gas-phase DEA channel Rh(CO)(PH3) + e⁻ → Rh(CO)⁻ + PH3 | ωB97M-V//ωB97X-D3(BJ) (remark: not checked against measurements; unsure, as CCSD(T) disagrees) | thermochemical threshold energy at 0 K: 0.47 eV
the gas-phase dissociative electron attachment e⁻ + Cu(OH)2 → Cu(OH) + OH⁻ | CCSD(T)//ωB97X-D3(BJ) (remark: not checked against measurements) | thermochemical threshold energy at 0 K: 1.15 eV
gas-phase reaction e + NbCl → Nb⁺ + Cl + 2e | PBE0-D3(BJ)//ωB97X-D3(BJ) (remark: not checked against measurements; an atom's spin-orbit lowering may be too small) | thermochemical threshold energy at 0 K: 11.33 eV
gas-phase dissociative electron attachment e⁻ + GaMe2(SiH3) → GaMe2⁻ + SiH3 | PBE0-D3(BJ)//ωB97X-D3(BJ) (remark: not checked against measurements) | thermochemical threshold energy at 0 K: 2.00 eV
gas-phase dissociative ionization e⁻ + TaCl4(NMe2) → TaCl4⁺ + NMe2 + 2 e⁻ | B2GP-PLYP-D3(BJ)//ωB97X-D3(BJ) (remark: not checked against measurements) | thermochemical threshold energy at 0 K: 10.49 eV
dissociative ionization of gaseous Mo(CO) to Mo + CO⁺ + 2 e⁻ by electron impact | r²SCAN-D4//ωB97X-D3(BJ) (remark: not checked against measurements) | thermochemical threshold energy at 0 K: 14.48 eV
gas-phase dissociative electron attachment e⁻ + BCl2(dmp) → BCl2 + dmp⁻, dmp: 3-dimethylaminopropyl | B2GP-PLYP-D3(BJ)//ωB97X-D3(BJ) (remark: not checked against measurements) | thermochemical threshold energy at 0 K: 5.40 eV
formation of the SiH(CO)⁺/H⁻ ion pair in electron collisions with free SiH2(CO) molecules | ωB97M-V//ωB97X-D3(BJ) (remark: not checked against measurements) | thermochemical threshold energy at 0 K: 10.16 eV
InBr + O⁻ channel of DEA to gaseous InOBr | r²SCAN-D4//ωB97X-D3(BJ) (remark: not checked against measurements) | thermochemical threshold energy at 0 K: 0.93 eV
the gas-phase dissociative electron attachment e⁻ + WCp2H → WCpH + Cp⁻ | r²SCAN-D4//ωB97X-D3(BJ) (remark: not checked against measurements) | thermochemical threshold energy at 0 K: 3.55 eV
the gas-phase dissociative electron attachment e⁻ + SiCl2(thf) → SiCl(thf) + Cl⁻, thf: tetrahydrofuran | B2GP-PLYP-D3(BJ)//ωB97X-D3(BJ) (remark: not checked against measurements) | thermochemical threshold energy at 0 K: 0.89 eV
gas-phase ion-pair formation e⁻ + Mg(iPr-amd) → Mg⁺ + iPr-amd⁻ + e⁻, iPr-amd: N,N'-diisopropylacetamidinato | r²SCAN-D4//ωB97X-D3(BJ) (remark: not checked against measurements) | thermochemical threshold energy at 0 K: 8.23 eV
Al(NH2) + F⁻ channel of DEA to gaseous AlF(NH2) | B2GP-PLYP-D3(BJ)//ωB97X-D3(BJ) (remark: not checked against measurements) | thermochemical threshold energy at 0 K: 1.59 eV
gas-phase ion-pair process e⁻ + C4H2 → CHCC⁺ + CH⁻ + e⁻, parent molecule: butadiyne | B2GP-PLYP-D3(BJ)//ωB97X-D3(BJ) (remark: not checked against measurements) | thermochemical threshold energy at 0 K: 16.75 eV
gas-phase ion-pair formation e⁻ + HfF(NMe2)2 → Hf(NMe2)2⁺ + F⁻ + e⁻ | PBE0-D3(BJ)//ωB97X-D3(BJ) (remark: not checked against measurements) | thermochemical threshold energy at 0 K: 9.14 eV
gas-phase dissociative electron attachment e⁻ + BH2(OiPr) → BH(OiPr)⁻ + H | r²SCAN-D4//ωB97X-D3(BJ) (remark: not checked against measurements) | thermochemical threshold energy at 0 K: 4.25 eV
gas-phase ion-pair formation e⁻ + Ir(acac)(C4H6) → Ir(C4H6)⁺ + acac⁻ + e⁻, acac: acetylacetonato, ligand: butadiene | B2GP-PLYP-D3(BJ)//ωB97X-D3(BJ) (remark: not checked against measurements) | thermochemical threshold energy at 0 K: 8.78 eV
gas-phase dissociative electron attachment e⁻ + AlMe2(CH2Ph) → AlMe2⁻ + CH2Ph | ωB97M-V//ωB97X-D3(BJ) (remark: not checked against measurements) | thermochemical threshold energy at 0 K: 2.22 eV
gas-phase dissociative ionization e⁻ + GaCpMe → GaMe⁺ + Cp + 2 e⁻ | PBE0-D3(BJ)//ωB97X-D3(BJ) (remark: not checked against measurements) | thermochemical threshold energy at 0 K: 9.02 eV
HOCO2 + H⁻ channel of DEA to gaseous CO(OH)2, parent molecule: carbonic acid | ωB97M-V//ωB97X-D3(BJ) (remark: not checked against measurements) | thermochemical threshold energy at 0 K: 3.93 eV
gas-phase dissociative ionization e⁻ + Ru(PMe3) → Ru + PMe3⁺ + 2 e⁻ | CCSD(T)//ωB97X-D3(BJ) (remark: not checked against measurements; an atom's spin-orbit lowering may be too small) | thermochemical threshold energy at 0 K: 9.46 eV
gas-phase DI channel e⁻ + SiFCl3 → 2e⁻ + SiCl3⁺ + F | r²SCAN-D4//ωB97X-D3(BJ) (remark: not checked against measurements) | thermochemical threshold energy at 0 K: 14.41 eV
gas-phase DI channel e⁻ + HfOCl → 2e⁻ + HfO⁺ + Cl | ωB97M-V//ωB97X-D3(BJ) (remark: not checked against measurements) | thermochemical threshold energy at 0 K: 12.16 eV
SiI3 + I⁻ channel of DEA to gaseous SiI4 | PBE0-D3(BJ)//ωB97X-D3(BJ) (remark: not checked against measurements) | thermochemical threshold energy at 0 K: -0.19 eV